At the r²SCAN level, the (111) facet of HfCu4Si2 in P42/mnm, No. 136 shows a surface energy γ of 1.8 J/m^2.